Calculated properties

We ran PBEsol on CuNb$_2$ [#140] and found that its ρλ product along [001] is 13.88 10⁻¹⁶ Ω m².
We ran r2SCAN on SnInAu [#186] and found that its ρλ product along [001] is 11.42 10⁻¹⁶ Ω m² and its energy per atom referenced to the F$\bar{4}$3m structure is 63.02 meV per atom.
When Al$_2$ZnY$_3$ [#123] (lattice fixed to that of Sc$_3$ZnAl$_2$) is calculated with r2SCAN, the ρλ product along [001] is 28.63 10⁻¹⁶ Ω m².
When Ca2ScAg3 [P4/mmm] is calculated with r2SCAN, the ρλ product along [001] is 15.06 10⁻¹⁶ Ω m².
We ran r2SCAN on InPd$_4$Au [#156] and found that its ρλ product along [001] is 19.56 10⁻¹⁶ Ω m².
We ran PBEsol on Rh2NiInB [P4/mmm] and found that its ρλ product along [001] is 85.77 10⁻¹⁶ Ω m², its Poisson's ratio (Voigt–Reuss–Hill average) is 0.311, its polycrystalline longitudinal sound velocity is 5.759 km/s, its transverse sound velocity v$_t$ of the polycrystalline aggregate is 3.018 km/s and its θ$_D$ from the mean sound velocity is 427.9 K.
When Al$_2$CuPt [#187] is calculated with SOGGA11, the ρλ product along [001] is 10.10 10⁻¹⁶ Ω m².
When Hf3ZnAl2 [P4/mmm] is calculated with r2SCAN, the ρλ product along [001] is 17.03 10⁻¹⁶ Ω m².
We ran r2SCAN on PdRuP [#129] and found that its ρλ product along [001] is 11.97 10⁻¹⁶ Ω m².
We ran r2SCAN on AuBaSi [#194] and found that its ρλ product along [001] is 64.04 10⁻¹⁶ Ω m².
We ran r2SCAN on MoTa$_4$ [#87] and found that its ρλ product along [001] is 4.815 10⁻¹⁶ Ω m².
When Sc$_2$SeP [#166] is calculated with r2SCAN (remark: doubtful), the ρλ product along [001] is 25.13 10⁻¹⁶ Ω m².
We ran r2SCAN on Mo$_2$ZrCN$_2$ [#107] and found that its ρλ product along [001] is 153.7 10⁻¹⁶ Ω m².
When W$_2$Ge$_3$ [#139] is calculated with PBEsol, the ρλ product along [001] is 16.54 10⁻¹⁶ Ω m².
When Pt$_2$Mo [#139] (lattice fixed to that of TaPt$_2$) is calculated with PBEsol, the ρλ product along [001] is 35.15 10⁻¹⁶ Ω m².
When Nb2Zn [I4/mmm] is calculated with r2SCAN, the ρλ product along [001] is 8.125 10⁻¹⁶ Ω m².
We ran PBEsol on TiScMg [#129] (lattice fixed to that of MgScZr) and found that its ρλ product along [001] is 29.61 10⁻¹⁶ Ω m².
We ran r2SCAN on Sn$_2$Au$_2$CaSr [#164] and found that its ρλ product along [001] is 29.94 10⁻¹⁶ Ω m².
We ran r2SCAN on ZrZnSi [P-6m2] and found that its ρλ product along [001] is 42.23 10⁻¹⁶ Ω m².
We ran PBEsol on AlCu$_2$Sc$_3$ [#123] (lattice fixed to that of Ti$_3$Cu$_2$Al) and found that its ρλ product along [001] is 8.029 10⁻¹⁶ Ω m².
We ran PBEsol on BaAl5 [P6/mmm] and found that its ρλ product along [001] is 28.12 10⁻¹⁶ Ω m².
We ran PBEsol on InNi2Si2 [I4/mmm] (on the lattice of MgNi2Si2) and found that its ρλ product along [001] is 7.969 10⁻¹⁶ Ω m².
We ran r2SCAN on SnZn$_2$AuSr [#107] and found that its ρλ product along [001] is 14.18 10⁻¹⁶ Ω m².
When Ti$_2$NbC$_2$ [#166] is calculated with PBEsol, the ρλ product along [001] is 12.18 10⁻¹⁶ Ω m².
When SnMgZr$_4$ [#97] (lattice fixed to that of Zr$_4$AlSn) is calculated with r2SCAN, the ρλ product along [001] is 14.58 10⁻¹⁶ Ω m².
When PdCoGe$_2$Si$_2$ [#166] is calculated with r2SCAN, the ρλ product along [001] is 31.20 10⁻¹⁶ Ω m².
When CuNiLa$_2$C [#123] is calculated with r2SCAN, the ρλ product along [001] is 7.473 10⁻¹⁶ Ω m².
We ran r2SCAN on VZr$_2$C$_3$ [#139] and found that its ρλ product along [001] is 12.31 10⁻¹⁶ Ω m².
We ran r2SCAN on AlRu$_3$W$_2$ [#123] and found that its ρλ product along [001] is 13.72 10⁻¹⁶ Ω m².
We ran r2SCAN on Al$_4$CuAg [#166] and found that its ρλ product along [001] is 10.94 10⁻¹⁶ Ω m².
We ran r2SCAN on AgCdZr$_4$ [#123] and found that its ρλ product along [001] is 36.09 10⁻¹⁶ Ω m².
When RbCd5 [P6/mmm] (on the lattice of RbAu5) is calculated with r2SCAN, the ρλ product along [001] is 9.563 10⁻¹⁶ Ω m².